Computed values

When OsC2 in Pmmn (on the lattice of OsB2) is calculated with SCAN, the DOS within ~0.4 eV of E_F is 0.236 states/eV per atom.
When monoclinic ruthenium cobalt silicide RuCo4Si10 in C2/m is calculated with DFT-r2SCAN, the DOS within ~0.4 eV of E_F is 0.293 states/eV per atom.
When tetragonal barium lanthanum copper oxide BaLa2Cu2O6 in I4/mmm (at the lattice parameters of SrLa2Cu2O6) is calculated with DFT-PBEsol, the DOS within ~0.4 eV of E_F is 0.181 states/eV per atom.
We ran r²SCAN+rVV10 on tetragonal CNNb2 in P4/nmm (remark: doubtful) and found that its DOS within ~0.4 eV of E_F is 0.447 states/eV per atom.
When trigonal C4Si3Ta in P3m1 (+1.6% [11-20] uniaxial strain) is calculated with DFT-PBEsol, the DOS within ~0.4 eV of E_F is 0.154 states/eV per atom, the strain energy is 3.058 meV atom⁻¹ and the axial stress under uniaxial loading (tensile positive) is 5.836 GPa.
When orthorhombic AsPPt10Tl2 in Pmmm (-2.4% [100] uniaxial strain) is calculated with DFT-PBEsol, the DOS within ~0.4 eV of E_F is 0.257 states/eV per atom, the strain energy is 3.948 meV atom⁻¹ and the axial stress under uniaxial loading (tensile positive) is -2.787 GPa.
When orthorhombic tungsten cobalt platinum phosphide W2CoPtP2 in Pmn2_1 ((001) in-plane biaxial strain of -1.5%) is calculated with DFT-r2SCAN, the DOS within ~0.4 eV of E_F is 0.610 states/eV per atom.
When trigonal MoS3SeTa in P-3m1 (-1.2% [11-20] uniaxial strain) is calculated with PBE+D3(BJ), the DOS within ~0.4 eV of E_F is 0.337 states/eV per atom, the strain energy is 1.663 meV atom⁻¹ and the axial stress under uniaxial loading (tensile positive) is -2.268 GPa.